Simulation summary

Calculations on tetragonal Ag3Hg2In3Te8 (space group P-4) with r²SCAN+rVV10 yield a bandgap pressure coefficient αP of 53.2 meV/GPa, a theoretical ∂Eg/∂(ln V) of -2.36 eV, a theoretical derivative of the smallest direct gap with respect to ln V of -2.36 eV and a bulk modulus (K) of 44.3 GPa.
Calculations on tetragonal FePd12Sn3 (space group P4/mmm) with r2SCAN meta-GGA yield an average Bader volume per Fe atom of 11.0 Å³, an average Bader volume per Pd atom of 16.1 Å³ and an average Bader volume per Sn atom of 15.5 Å³.
Calculations on LiTlSrF6 (space group P312) with r2SCAN meta-GGA yield an electron band mass of 0.87 m_e.
Calculations on trigonal RbGaSiO4 (space group P31c) with r2SCAN meta-GGA yield a minimum Si–O interatomic distance of 1.62 angstrom, a minimum Ga–O interatomic distance of 1.82 angstrom and a minimum Rb–O interatomic distance of 3.02 angstrom.
Calculations on cubic FrK2As (space group Fm-3m) with r²SCAN+rVV10 shifted to the HSE06 gap yield a long-wavelength refractive index of 2.63, a high-frequency relative permittivity of 6.93, a real refractive index (589 nm) of 3.24, a direct absorption edge (α = 1 μm⁻¹) of 1.33 eV, a theoretical onset energy in excess of the band gap Eg of 0.04 eV and a direct absorption edge (α = 10 μm⁻¹) of 1.97 eV.
Calculations on monoclinic NiPd3Pt4 (space group C2/m) with r2SCAN meta-GGA yield a site-resolved magnetic moment (Ni) of 1.18 μB.
With r²SCAN+rVV10, we obtain for triclinic C14H14ClN (space group P-1) an electric field gradient (EFG) Vzz at nitrogen nuclei of -9.30 ×10²¹ V/m², a ηQ(N) of 0.22, a magnitude of e²qQ/h at the N site of 4.59 MHz, a highest zero-field quadrupole resonance frequency of the N nuclei of 3.70 MHz, an electric field gradient (EFG) Vzz at chlorine nuclei of 34.5 ×10²¹ V/m² and a ηQ(Cl) of 0.17.
With r2SCAN meta-GGA, we obtain for monoclinic sodium azide (NaN3) (space group C2/m) a 11 component of the elastic stiffness tensor in Voigt notation of 46.9 GPa, a 12 component of the elastic stiffness tensor in Voigt notation of 12.7 GPa, a 13 component of the elastic stiffness tensor in Voigt notation of 26.0 GPa, a 22 component of the elastic stiffness tensor in Voigt notation of 36.3 GPa, a 23 component of the elastic stiffness tensor in Voigt notation of 17.3 GPa and a 33 component of the elastic stiffness tensor in Voigt notation of 92.9 GPa.